Simulation summary

lithium orthovanadate [P2/c], ε_[010] = -1%, uniaxial by DFT-LDA => direction-averaged hole mass mh (harmonic mean) 1.374 m_0
Hf7SiC2N2 [Pmm2] by MACE-MPA-0 (machine-learned potential) => volume per atom 15.4 Å³ per atom